Ni8Cu3ZnGa2Ge5 (Amm2) (slab: large) was studied in r²SCAN (remark: −0.77 eV on another face), where its E_ads(H) − E_ads(CH3) (r²SCAN) equals -1.26 eV.